First-principles data

compound, case, theory, remark, result
TiN(100) (clean surface), "reaction [CH3O3S]* + MoO2Cl2 → Cl* + [CH3O3S]MoO2Cl* at a full inhibitor layer of methanesulfonic acid (bound by MeSO3H → CH3SO3* + ½ H2; 5.6 per nm²), 1.78 nm² cell, gas at 10 Pa", transition-state theory on r²SCAN+rVV10, "not checked against measurements; from a constrained structure, not a true saddle; with estimated vibrations", log10 of the reaction probability per surface collision at 400 °C -36.6
amorphous HfO2 surface bearing 6.7 OH groups per nm², "reaction O-[C6H15Si]* + Hf(NMe2)4 → O-Hf(NMe2)3* + [C6H15Si]NMe2 (Hf(NMe2)4 = tetrakis(dimethylamido)hafnium) at a full inhibitor layer of butyl(dimethylamino)dimethylsilane (bound by SiMe2(nBu)(NMe2) + H* → SiC6H15* + C2H7N; 2.5 per nm²), 1.19 nm² cell, gas at 10 Pa", transition-state theory on HSE06-D3(BJ)//r²SCAN+rVV10, "not checked against measurements; from a constrained structure, not a true saddle; one patch of a glass that a learned potential made; with estimated vibrations", "log10 k_fwd (k_fwd in s⁻¹, adsorbed reactant) at 250 °C -35.9"
amorphous SiO2 surface bearing 4.1 OH groups per nm², "reaction [C2H3O2]* + CoCp(CO)2 → [C2H3O2]Co(C5H5)(CO)* + CO (CoCp(CO)2 = dicarbonyl(cyclopentadienyl)cobalt) at a full inhibitor layer of acetic acid (bound by AcOH + OH* → C2H3O2* + H2O; 3.4 per nm²), less one molecule per cell,, 1.45 nm² cell, gas at 10 Pa", transition-state theory on rev-vdW-DF2//r²SCAN+rVV10, not checked against measurements; a structure isn't fully relaxed; an unconfirmed saddle; one patch of a glass that a learned potential made; the slab has a lower form; with estimated vibrations, "log10 of the site-normalised net rate (s⁻¹) at 150 °C, parallel reactions not considered -16.9; log10 of the site-normalised net rate (s⁻¹) at 250 °C, parallel reactions not considered -13.7; log10 of the site-normalised net rate (s⁻¹) at 350 °C, parallel reactions not considered -11.6"